Simulation summary

| compound | symmetry | case | theory | remark | result |
|---|---|---|---|---|---|
| NbMo5 | No. 12 | W-on-Nb substitution, 1/6 substitution | PBEsol | doubtful | substitution energy 0.2 eV |
| Cs2RbFeF6 | No. 225 | neutral F vacancy defect, supercell size: 30 atoms | r²SCAN | - | mean outward shift of the defect site's first shell of neighbours 0.089 Å; largest shift of a host atom 0.287 Å |
| Zr4Al | No. 87 | (110)-oriented surface, thickness t = 5.0 Å | r2SCAN+SOC | - | density of states within about 0.2 eV of the Fermi level 1.322 states/eV per atom |
| CrAlF6 | R-3 | - | r2SCAN+rVV10 | - | largest spin moment on one atom 2.550 μB |